We ran r2SCAN+rVV10 on InAl2Cu2Ni2 (Amm2, orthorhombic) (remark: doubtful: it includes the strain energy of another functional's geometry) and found that its energy relative to the composition-weighted average of Ni2Cu2Al3 and Ni2Cu2In3 in their I4mm forms is 45.75 meV atom⁻¹.